Calculations on the point defect Al(S) in triclinic Cu1 O14 S2 Te2 Y2 (space group P-1) (1 in 6) with r2SCAN+rVV10 yield a net spin moment of the cell of 0.000 μB and a largest spin moment on one atom of 0.000 μB.
Calculations on neutral vanadium on the Bi site (site 2 of 2) in triclinic Bi4 O11 V2 (space group P-1) (34-atom cell) with Hartree-Fock yield a net spin moment of the cell of 2 μB and a largest spin moment on one atom of 1.730 μB.
Calculations on the neutral point defect S(P) in a sheet of Ca1 P1 S3 (40-atom cell) with r2SCAN+D3(BJ)-ATM yield a net spin moment of the cell of 1 μB and a largest spin moment on one atom of 0.159 μB.
Calculations on Y substituting for Ba (site 1 of 2) in Ba2ZnO3 (space group C2/c) (1 in 8) with PBEsol (remark: doubtful: the moment doesn't fit the electron count, so bands are partly filled on this k-mesh) yield a net spin moment of the cell of 0.625 μB and a largest spin moment on one atom of 0.035 μB.
With PBEsol, we obtain for the point defect Cl(O) (site 1 of 2) in rhombohedral Ac1 Bi1 Cd2 O6 (space group R3) (1 in 18) (remark: doubtful: the moment doesn't fit the electron count, so bands are partly filled on this k-mesh) a net spin moment of the cell of 0.875 μB and a largest spin moment on one atom of 0.174 μB.
Calculations on the point defect N(O) (site 2 of 4) in monoclinic Fe1 Nb1 O4 (space group C2/m) (1 in 24) with r2SCAN+rVV10 (remark: not the ground state) yield a net spin moment of the cell of 29 μB and a largest spin moment on one atom of 4.020 μB.
Calculations on the point defect Pd(Si) (site 6 of 8) in 24R-SiC (12.5% Pd) with optB88-vdW (remark: doubtful) yield a net spin moment of the cell of 0.272 μB and a largest spin moment on one atom of 0.121 μB.
With r2SCAN+D3(BJ)-ATM, we obtain for a neutral I vacancy (site 2 of 4) in a sheet of ZrTiI4 (36-atom cell) a net spin moment of the cell of 1 μB and a largest spin moment on one atom of 1.099 μB.